DFT results

- ordered InAl0.5Ga0.5O3 (space group Cm): PBEsol+D3(BJ) (remark: doubtful: it includes the strain energy of another functional's geometry) enthalpy of mixing ΔH_mix from the Cmc21 end members InGaO3 and InAlO3 5.521 meV atom⁻¹